DFT results

r²SCAN+rVV10 run on ZrTi2VSi2Ge2 [Pmm2], 1 + 1 superlattice finished: calculated VBM–CBM gap = 0.0 eV
BLYP run on Ru4Zn2SnGe [P4/mmm], 1 + 1 superlattice finished: average volume per atom = 15 Å³ per atom